When orthorhombic SnGeO₄ in Pmmm (+3% uniaxial deformation along [100]) is calculated with HSE06, the min. optical phonon freq. at Γ (imag. as negative) is 97.57 1/cm.
We ran r²SCAN on rhombohedral YAl₂InO₆ (yttrium aluminum indium oxide) in R3̄ and found that its min. optical phonon freq. at Γ (imag. as negative) is 98.18 1/cm, its average electronic part of the relative permittivity is 3.389, its static refractive index n(0) averaged over directions is 1.841 and its birefringence Δn (ne − no) is 0.003.
We ran MACE-MPA-0 (machine-learned potential) on cubic Mg-Pd-Cu-Ga compound MgPdCuGa in F4̄3m and found that its min. optical phonon freq. at Γ (imag. as negative) is 96.30 1/cm.
When orthorhombic Ba-Pt-Ag compound Ba₆PtAg in Amm2 is calculated with r²SCAN, the min. optical phonon freq. at Γ (imag. as negative) is -27.31 1/cm.
When hexagonal La-Pt-Sn compound LaPtSn in P6̄m2 (biaxial ε∥ = -2.4%, (112̄0) plane) is calculated with HSE06, the min. optical phonon freq. at Γ (imag. as negative) is 85.96 1/cm.
When orthorhombic VHf₂NbC₄ (vanadium hafnium niobium carbide) in Pmmm is calculated with MACE-MPA-0 (machine-learned potential), the min. optical phonon freq. at Γ (imag. as negative) is 95.72 1/cm.
When GeSi3 in P-6m2 is calculated with PBEsol, the min. optical phonon freq. at Γ (imag. as negative) is 66.01 1/cm, the Tr(κL)/3 at 300 K is 60.45 W m⁻¹ K⁻¹, the phonon thermal conductivity perpendicular to the c-axis at 300 K is 70.45 W m⁻¹ K⁻¹, the lattice thermal conductivity parallel to c (300 K) is 40.43 W m⁻¹ K⁻¹ and the orientation-averaged phonon thermal conductivity at 300 K for isotopically pure material is 67.81 W m⁻¹ K⁻¹. When Si0.75Ge0.25 (alloy, amorphous) is measured, the thermal conductivity is 0.76 W/(m K) (298 K, sputtered film, out-of-plane) and the thermal conductivity is 0.76 W/(m K) (298 K, cross-plane, sputtered film).
We ran SevenNet-l3i5 (machine-learned potential) on Sb3GaS3Se3 in R3 (remark: doubtful: it relaxed to a cell whose proportions differ from the given one's by over 8%) and found that its min. optical phonon freq. at Γ (imag. as negative) is 24.22 1/cm.
When orthorhombic W₃VCN in Imm2 is calculated with r²SCAN, the min. optical phonon freq. at Γ (imag. as negative) is 115.6 1/cm.
When monoclinic hafnium triselenide in P2₁/m (biaxial ε∥ = -1.5%, (001) plane) is calculated with rVV10, the min. optical phonon freq. at Γ (imag. as negative) is 39.70 1/cm.
We ran PET-OMat-S (machine-learned potential) on orthorhombic Sc-Zr-Ti-Co compound Sc₃Zr₂TiCo₆ in Cmmm (biaxial ε∥ = +1.2%, (001) plane) and found that its min. optical phonon freq. at Γ (imag. as negative) is 95.60 1/cm.
We ran PET-OMat-S (machine-learned potential) on hexagonal CaIrP (calcium iridium phosphide) in P6̄m2 and found that its min. optical phonon freq. at Γ (imag. as negative) is 131.8 1/cm.